DFT results

Calculations on the (0 1 0) facet of Y2Zn3Ge [No. 69] (YZn2-terminated, with YZnGe beneath) with DFT (r2SCAN) yield a work function of 4.17 eV. Calculations on HgBe2In2Cl6 [No. 2] with r2SCAN+rVV10 yield an exfoliation energy without relaxing the layer of 20.9 meV/Å², a layer spacing in the crystal of 3.69 Å and a shortest contact between layers of 3.41 Å. With r2SCAN+rVV10 with HSE06 band edges, we obtain for interstitial Ga in zinc-blende GaSb [F-43m] (in the growth that favours it most) a formation energy with Fermi level in mid gap of 1.76 eV. With r2SCAN+U, we obtain for the (1 1 0) facet of ZnMnSi2O6 [No. 15] (O-terminated, with Mn beneath, from the bulk band edges) an electron affinity of 3.48 eV. With DFT (r2SCAN), we obtain for the (0 0 1) facet of Cu2Al2TeS3 [No. 5] (Cu-terminated, with Te beneath, from the bulk band edges) an electron affinity of 3.53 eV. Calculations on the (1 1 0) facet of SrInTaO5 [No. 15] (O-terminated, with SrIn, O and O beneath) with DFT (r2SCAN) yield a filled surface states above valence top of 0.21 eV and a tensile surface stress averaged over directions of 0.2 N/m. Calculations on the (110) surface of CdZnGe2P4 [I-4] (ending in CdGeP2 over P, from the bulk band edges) with DFT (r2SCAN) yield an electron affinity of 3.99 eV. Calculations on the (0 1 0) facet of LiAuS [No. 70] (S-terminated, with a half layer of Li and 2 Au beneath) with DFT (r2SCAN) yield a filled surface states above valence top of 0.23 eV and a tensile surface stress averaged over directions of 0.0 N/m. Calculations on the (10-11) surface of BaIr2Cu [R3m] (ending in half a plane of Cu over Ba) with DFT (r2SCAN) yield a work function of 2.78 eV. Calculations on the V_S defect in La3CuO2S3 [No. 62] (site 4c at 0.28 0.25 0.71, in the growth that favours it most) with r2SCAN with HSE06 band edges yield a formation energy with Fermi level at valence band top (charge +2) of -0.03 eV. With r2SCAN+rVV10, we obtain for CuC2S2O6F6 [P-1] a layer thickness between outermost nuclei of 7.89 Å, a layer spacing in the crystal of 10.24 Å and a shortest contact between layers of 2.90 Å. With DFT (r2SCAN), we obtain for the (1 1 0) facet of SrPd2Al9 [No. 141] (SrAl-terminated, with 2 Al beneath and, on the other side, terminated by 2 Al, with 2 Al and 2 Pd beneath) a mean surface energy of 1.02 J/m² and a mean tensile surface stress averaged over directions of 1.9 N/m. Calculations on the (0 0 1) facet of LaPt2ZnSi [No. 129] (terminated by 2 Zn, with Pt beneath) with DFT (r2SCAN) yield a work function of 3.46 eV. With PBE0, we obtain for the P_Si-Al_Si complex in hafnon (HfSiO4) (remark: Al_Si–P_Si(-2) has rearranged away from the named sites; Al_Si–P_Si(-4) has rearranged away from the named sites; some electrons of Al_Si–P_Si(-4) may be the host's own) a transition level above valence band (-2/-4) of 7.16 eV. Calculations on the F_Se defect in AgCu2NbSe4 [No. 111] with r2SCAN+rVV10 with HSE06 band edges yield an emission width at 300 K (hole capture at charge 0) of 0.27 eV. With DFT (r2SCAN), we obtain for the (21-34) surface of In3VO6 [R-3] (ending in InO over InO and O) an outer atoms move out from slab middle (In) of -0.06 Å and an outer atoms move out from slab middle (O) of -0.10 Å. Calculations on the (10-11) facet of Zr5Sn3Si [No. 193] (terminated by a half layer of Zr2Si, with Sn beneath) with DFT (r2SCAN) yield a work function of 3.81 eV. With hybrid DFT (HSE06), we obtain for the Li_Ga-F_N complex in GaN a net spin moment (charge +1) of 1 μB and a net spin moment (charge 0) of 0 μB. Calculations on Ba migration by the vacancy mechanism in BaNiO2 [Cmcm] (charge: 2, path: the easiest) with r2SCAN+U on a learned potential's paths yield a migration barrier of 1.64 eV. Calculations on Ho substituting for Cu in BaCu2S4Sn [No. 152] with hybrid DFT (HSE06) (remark: 4f levels left out) yield a transition level above valence band (+2/0) of 0.99 eV and a transition level below conduction band (+2/0) of 0.61 eV. With r2SCAN with HSE06 band edges, we obtain for the Ta_In defect in cubic In2O3 (site 24d at 0.28 0 0.25, in the growth that favours it most) (remark: further charges may be stable; Its formation energy is below zero at every Fermi level, so either the crystal takes up this defect in bulk, or a competing phase that would limit it isn't listed) a formation energy with Fermi level in mid gap of -2.77 eV. With r2SCAN+rVV10, we obtain for the (10-11) facet of Ba3ScTe5 [No. 193] (terminated by a half layer of BaTe, with Te beneath) a tensile surface stress averaged over directions of 0.0 N/m. With hybrid DFT (HSE06), we obtain for a random alloy of V2O4.625Te0.375 [Pmmn] (remark: The cell didn't keep the structure that is given, since its atoms moved up to 1.3 Å from their sites, so its values are those of a distorted form) a computed band gap of 1.49 eV. Calculations on the (101) surface of LaMg2AuGa [I4mm] (ending in Mg over Au) with DFT (r2SCAN) yield a work function of 3.49 eV. With DFT (r2SCAN), we obtain for the (1 0 0) facet of C15 LaRh2 [No. 227] (terminated by a half layer of La, with 2 Rh beneath) a surface energy of 1.59 J/m². Calculations on the (010) surface of Ca3SiN3F [C2/c] (ending in 2 Ca over 2 N, from the bulk band edges) with DFT (r2SCAN) yield an electron affinity of -0.46 eV. Calculations on a random solid solution of Mo0.143Zr0.857S2 [No. 164] with r2SCAN+rVV10 yield a mean nearest neighbour distances (Zr–S) of 2.56 Å and a mean nearest neighbour distances (Mo–S) of 2.48 Å. With hybrid DFT (HSE06), we obtain for the (10-10) facet of La3AgSiS7 [No. 173] (terminated by a half layer of Ag, with S beneath, from the bulk band edges) an electron affinity of 2.62 eV. Calculations on the (100) surface of Sc2FeGe2 [C2/m] (ending in Ge over Sc and Ge) with DFT (r2SCAN) yield an outer atoms move out from slab middle (Ge) of -0.24 Å. Calculations on the O_i defect in Ruddlesden–Popper Ba3Sn2O7 (in the growth that favours it most) with r2SCAN with HSE06 band edges (remark: further charges may be stable) yield a formation energy with Fermi level at valence band top (charge +1) of 1.04 eV, a formation energy with Fermi level at valence band top (charge 0) of 2.03 eV, a formation energy with Fermi level at valence band top (charge -1) of 4.88 eV and a formation energy with Fermi level at valence band top (charge -2) of 7.58 eV. Calculations on the (131) surface of Mg5NiO6 [C2/m] (ending in Mg5NiO6 over Mg5NiO6, from the bulk band edges) with hybrid DFT (HSE06) yield an electron affinity of 0.14 eV. With DD-RSH-CAM, we obtain for the La_Ca defect in CaPdP2O7 [No. 74] a transition level above valence band (+1/0) of 3.56 eV and a transition level below conduction band (+1/0) of 1.48 eV.